Computed values

compound, space group, system, method, result
Pt4Ni3Al2, C2/m, "Pd substituting for Pt (next to 4 Al, 4 Ni and 4 Pt), 1 in 16", r²SCAN, lattice constant a 8.042 Å; lattice constant b 3.859 Å; lattice constant c 7.896 Å; mean distance from the doped site to its 12 nearest neighbours 2.677 Å; change in volume per atom -0.100 %
Au2BiPd2, "P4/mbm, tetragonal", -, GGA-PBEsol, lattice constant a 7.231 Å; lattice constant c 3.503 Å